{"formula": "Ti4Ir5Ni", "sg": "P4/mmm", "xc": "PBEsol", "calculated electronic band gap [eV]": 0.00}
{"formula": "CsPbBr3", "sg": "Amm2", "case": "+2.4% uniaxial strain along [010], other dimensions held", "xc": "PBEsol", "calculated electronic band gap [eV]": 1.74}
{"formula": "NiRuSi2", "sg": "P2_1", "case": "+2% biaxial strain in the (001) plane", "xc": "mBJ", "calculated electronic band gap [eV]": 0.00}
{"formula": "Ni4FeYC8", "sg": "F-43m", "xc": "PBE+rVV10L", "calculated electronic band gap [eV]": 0.00}
{"formula": "monoclinic sodium yttrium chloride", "xc": "PBEsol", "calculated electronic band gap [eV]": 5.18}
{"formula": "Sn5CdMg2O8", "sg": "Pm", "case": "at 2 GPa", "xc": "PBEsol+D3(BJ)", "calculated electronic band gap [eV]": 0.00}
{"formula": "wurtzite MgS", "sg": "P63mc", "xc": "PBEsol", "calculated electronic band gap [eV]": 3.32}
{"formula": "Ca2Mg4SbBi3", "sg": "P3m1", "case": "on the lattice of Ca2Mg4AsBi3", "xc": "HSE06", "calculated electronic band gap [eV]": 1.23}
{"formula": "CaAl2SnO6", "sg": "R32", "case": "at 10 GPa", "xc": "revPBE+D3(BJ)", "calculated electronic band gap [eV]": 1.40}
{"formula": "willemite-II trisilicon tetranitride", "case": "+3% biaxial strain in the (001) plane", "xc": "PBEsol", "calculated electronic band gap [eV]": 3.66, "measured": "unstrained Si3N4 (amorphous): band gap = 5.0 eV (298 K)"}
{"formula": "Mg3Au", "sg": "P63/mmc", "case": "+1.6% biaxial strain in the (0001) plane", "xc": "optB88-vdW", "calculated electronic band gap [eV]": 0.00}
{"formula": "Ti2CO2", "sg": "I-4m2", "xc": "BLYP", "calculated electronic band gap [eV]": 1.16}
{"formula": "Pt3Co6TaTi2", "sg": "Pmm2", "xc": "LDA", "calculated electronic band gap [eV]": 0.00}
{"formula": "AlGa2PAs2", "sg": "Cm", "xc": "HSE06@PBE", "calculated electronic band gap [eV]": 2.08}
{"formula": "Pb2AlNbO6", "sg": "P4/mmm", "case": "+2% biaxial strain in the (001) plane", "xc": "mBJ", "calculated electronic band gap [eV]": 1.26}
{"formula": "Nb4CN3", "sg": "Pmm2", "case": "+1.12% shear strain between [100] and [001]", "xc": "TPSS", "calculated electronic band gap [eV]": 0.00}